formula  symmetry  system  theory  bulk resistivity at room temperature [μΩ-cm]
tetragonal AlZnMg  I4mm  -  r2SCAN  5.5
TaAgCo2  P4/mmm  -  PBEsol  19.5
BaPd2As2  P4/mmm  -  r2SCAN  26.6
tetragonal Ga3AgCa  I-4m2  same cell size and shape as CaMgGa3  PBEsol  16.7
orthorhombic TaHfGe  Fmmm  -  PBEsol  30.5
rhombohedral InRh3Mg3  R-3m  -  r2SCAN  10.2
ZrW2MoSi8  Pmmm  -  PBEsol  17.1
rhombohedral In3Se  R-3m  -  PBEsol  27.8
trigonal W2TaTi2N5  P3m1  -  PBEsol  50.4
tetragonal Mo2WNbSi8  P4/mmm  -  PBEsol  21.4
YRhAl5  P4/mmm  -  r2SCAN  11.3
cubic PtV7  Im-3m  -  r2SCAN  22.4
orthorhombic NiPdSi2  Pmm2  -  r2SCAN  13.7
cubic AlZnY2  Fm-3m  -  PBEsol  33.1
hexagonal PtRhZr  P6_3/mmc  -  r2SCAN  39.1
monoclinic ordered Mo0.5W0.5GeSi  C2/m  -  r2SCAN  17.6
tetragonal ZnIrMg  I4mm  -  r2SCAN  11.2
V3W5  Im-3m  -  PBEsol  4.3
MgTiGa2  P4/mmm  -  PBEsol  10.3
tetragonal NiRuSi2  P4mm  -  PBEsol  55.3
V6RuCo  Pm-3  -  r2SCAN  28.9
monoclinic VSc2C2  C2/c  -  r2SCAN  38.8
Zr3ON  R-3  -  r2SCAN  82.2
orthorhombic AlGa2CuLa  Imm2  -  r2SCAN  16.9